With r2SCAN, we obtain for the LaNi2Ir3(20-21) surface in P6/mmm (no spin) a surface energy of 2.17 J/m2.

With r2SCAN, we obtain for Ca7Co8N8 in P-4m2 a net moment of 0.00 μB/atom.

Calculations on GaZr4P2Te4 in P2/m with r2SCAN yield a volume of 25.7 Å³/atom.

Calculations on YB3C3 in Pm-3n with r2SCAN yield a shear modulus of 186 GPa and a Young's modulus of 451 GPa.

Calculations on the Ir2Si(110) surface in Fm-3m with r2SCAN yield a work function of 5.06 eV.

Calculations on Sc4Si3 in I-43d with r2SCAN+rVV10 yield an energy of formation of -0.79 eV/atom.

Calculations on In3Ga4O9(AsO4) in R-3 with r2SCAN+rVV10 yield an energy of formation of -1.85 eV/atom.

Calculations on PbBAsO5 in P31 with a fit to the RPA's screening (on r2SCAN's bands) yield an inverse range of the screening of 1.35 Å⁻¹.

Calculations on MnIr2Au2Al in P4mm with r2SCAN yield a volume of 15.1 Å³/atom.

Calculations on the half-Heusler MgNiSb(110) surface (sites: 1) with RPA, on RPBE's structures yield an adsorption energy of H in the RPA of -0.46 eV.

Calculations on LiMg6Zn3Be3ScS14 in Pm with r2SCAN yield a net moment of 0.00 μB/atom.

Calculations on K4ZnPdS4 in Pccm with r2SCAN yield a calculated band gap of 1.36 eV.